Simulation summary

According to HSE06+D3(BJ), neutral antisite selenium on the tellurium sublattice (SeTe) in Zr3SSe4Te in P3m1 (pure-element reservoirs, 36-atom supercell) (remark: doubtful: it includes the strain energy of another functional's geometry) has a formation energy of -0.65 eV.